Calculated properties

Q: What does r2SCAN meta-GGA give for TiCo2Ni (P4/mmm)?
A: The site moments (Ti) is -0.51 μB and the site moments (Co) is 1.36 μB.

Q: What does r2SCAN+rVV10 give for Fr₂SiP₂ (No. 72)?
A: The field gradient Vzz (Fr) is -15.0 ×10²¹ V/m², the field gradient's asymmetry (Fr) is 0.39, the field gradient Vzz (Si) is -0.65 ×10²¹ V/m², the field gradient's asymmetry (Si) is 0.41, the field gradient Vzz (P) is 6.42 ×10²¹ V/m² and the field gradient's asymmetry (P) is 0.81.